DFT results

According to r2SCAN+D3(BJ), Mg2GaPN4 (Pmn2_1) (+0.8% biaxial strain in the (001) plane) (remark: without LO-TO splitting) has a highest Γ-point phonon frequency of 942 cm^-1. According to r²SCAN, Sr2ZnTe2F2 (P-4m2) (+1.2% biaxial strain in the (100) plane) (remark: without LO-TO splitting) has a highest Γ-point phonon frequency of 275 cm^-1. At the GGA-PBEsol level, TiPtHg (P4/nmm) (+3.6% shear strain between [100] and [001]) (remark: without LO-TO splitting) shows a highest Γ-point phonon frequency of 265 cm^-1. At the r²SCAN level, Y5InN6 (P2/m) (+1.6% biaxial strain in the (010) plane) (remark: without LO-TO splitting) shows a highest Γ-point phonon frequency of 566 cm^-1. At the r²SCAN level, Sr3NF3 (Pm-3m) (remark: without LO-TO splitting) shows a highest Γ-point phonon frequency of 297 cm^-1. At the r²SCAN level, HfTiLi intermetallic (P4/nmm) (remark: without LO-TO splitting) shows a highest Γ-point phonon frequency of 327 cm^-1. At the GGA-PBEsol level, Zr2AuAg intermetallic (Cmmm) (on the lattice of Zr2AuZn) (remark: without LO-TO splitting) shows a highest Γ-point phonon frequency of 230 cm^-1. According to GGA-PBEsol, ordered Al0.5Ga1.5NP (P3m1) (on the lattice of AlGa3N2As2) (remark: doubtful: differences from other cells or methods may come from unequal k-meshes, smearings or other settings; without LO-TO splitting) has a highest Γ-point phonon frequency of 584 cm^-1.